HCN on Al/Rh-terminated RhAl(110) by detailed balance with unit sticking on RPBE//rev-vdW-DF2 (remark: the same calculation in rev-vdW-DF2 missed its lab check on binding energies) -> log₁₀ of the desorption rate coefficient in s⁻¹ at 200 °C 11.3, log₁₀ of the desorption rate coefficient in s⁻¹ at 300 °C 12.2, log₁₀ of the desorption rate coefficient in s⁻¹ at 400 °C 12.8